DFT results

YCr2GeSi (I4mm) was studied in LDA (remark: not the ground state), where its calculated E_gap equals 0.00 eV.
InSb was studied in HISS+SOC, where its calculated E_gap equals 0.49 eV. As measured, it has a band gap of 0.17 eV (sphalerite, 300 K, direct).
Within HISS, PtRh (Pmmn) is found to have a calculated E_gap of 0.00 eV.
Within PBEsol, AlGaN5Sc3 (R3m) ([0001] axis strained uniaxially by -1.5%) is found to have a calculated E_gap of 2.52 eV.